Crystal	Space group	Case	Functional	Remark	Result
decomposition step of surface-bound cyclic C(CH2CH)CHCHCHCH to cyclic C(CH2C)CHCHCHCH plus adsorbed H on Ir(100)	-	-	rev-vdW-DF2	not checked against measurements	reaction energy (each species adsorbed separately) -0.14 eV
monolayer CuScP2Se6 in the CuInP2S6 structure	-	row-wise antipolar order (alternate rows of unit cells flipped), polar-phase lattice constants	r2SCAN+rVV10	not checked against measurements	energy relative to the polar form -63.2 meV per 10-atom cell
initially bare GaAs(110), after adsorbing 17.7 F per nm²	-	1.35 nm² cell	r2SCAN+rVV10	a rebuilt layer, which a real surface needn't reach; from a provisional projection	mean F-Ga ICOHP (added F bonded to 2 Ga, with at least one of those over 0.6 Å above it) -4.29 eV; mean F-Ga bond order ICOBI (added F bonded to 2 Ga, with at least one of those over 0.6 Å above it) 0.38
gas-phase ligand exchange MoH2(EtCp)2 + SiH3N(CH3)2 → MoH(N(CH3)2)(EtCp)2 + SiH4	-	-	ωB97M-V//ωB97X-D3(BJ)	not checked against measurements	reaction enthalpy at 298 K 78.6 kJ/mol; Gibbs energy of reaction at 100 °C and 1 bar 99.5 kJ/mol; Gibbs energy of reaction at 200 °C and 1 bar 104.9 kJ/mol; Gibbs energy of reaction at 300 °C and 1 bar 110.1 kJ/mol; Gibbs energy of reaction at 400 °C and 1 bar 115.3 kJ/mol
θ-aluminum(III) oxide	-	Mg substituting for Al, charge 0, spin 1/2, on the Al site with 6 O at a mean 1.93 Å, about C1 symmetry, nucleus: Al with 6 O at 1.87 to 1.96 Å, 1.96 Å from the atom with the most spin	r2SCAN on HSE06 geometries	HSE06, which gave the structure, may spread the hole too far	quadrupole coupling eQVzz/h of ²⁷Al 3.43 MHz; net spin on the atom (in its Voronoi cell) -0.006 electrons
monoclinic (P21/c) HfO2 with Se on 1.56% of the anion sites	-	variable-cell relaxation to zero stress, Hf32O63Se supercell	r2SCAN+rVV10	not checked against measurements	Hill bulk modulus 188 GPa; Hill shear modulus 104 GPa
amorphous phase of In-Ga-Zn-O with 2:1:1 cation stoichiometry	-	O atom (bonded to 2 Ga and 1 Zn; to 2 Ga and 2 Zn without the defect; 2.27 Å from the defect) at an O vacancy holding two H (charge 0; as two H on metals; the missing O was bonded to 1 In, 2 Ga and 1 Zn; nearest metals Ga at 1.7 Å, Zn at 1.8 Å, In at 2.2 Å, Ga at 3.1 Å and In at 3.7 Å)	r2SCAN	not checked against measurements; a learned potential made the glass; with the core hole its sign may differ	initial-state O 1s binding-energy shift (relative to its element's mean in the defect-free film) 0.18 eV; initial-state O 1s binding-energy shift (relative to the same atom without the defect) -0.13 eV
gas-phase dissociation SbMe2(NiPr2) → SbMe2 + NiPr2	-	-	B2GP-PLYP-D3(BJ)//ωB97X-D3(BJ)	not checked against measurements	bond dissociation energy at 0 K 2.22 eV
hydroxylated (0001) slab of wurtzite ZnO (bridging OH: 5.6 nm⁻²)	-	C atom (bonded to O and 2 C) of intact adsorbed hexafluoroacetylacetone (enol), adsorbed at a surface density of 0.92 × 10¹⁴ per cm²	r2SCAN on r2SCAN+rVV10 geometries	the slab has an unscreened polarization field; a bond of the surface opens	Bader charge of C (ground state) 0.55 e; Bader charge of C (with the core hole, counting its charge) -0.47 e; adsorbate's gain of Bader electrons with the core hole (which overstates the charge transfer) 0.25
m-hafnium(IV) oxide	-	Ti substituting for Hf complexed with an interstitial Li atom, μ_tot(q = +1) = 0 μB, μ_tot(q = 0) = 1 μB	DD-r2SCAN	the host also self-traps holes; such barriers missed their lab check, and real ones can be far lower	classical capture barrier from the configuration-coordinate curves (hole capture at charge 0) 2.37 eV; Marcus capture barrier (hole capture at charge 0) 1.48 eV
Si (elemental silicon)	-	substitutional Al impurity complexed with a substitutional Te impurity, charge 0, spin 1/2, about C3v symmetry, nucleus: Te with 3 Si at 2.62 Å and 1 Al at 2.69 Å, part of the defect, 2.62 Å from the atom with the most spin	r2SCAN on HSE06 geometries	the cell is far too small for this state; the isotropic part lacks core polarization; in a test radical the isotropic part was over 25% off the all-electron value	isotropic ¹²⁵Te hyperfine coupling a -2272 MHz; axial ¹²⁵Te hyperfine coupling b (A∥ = a + 2b) -36.3 MHz
ordered In0.25Al0.75As	P-43m, No. 215	Ba substituting for Al, alloy with ordered site occupancies	DD-RSH-CAM	this method missed its lab check	lowest stable charge -1 e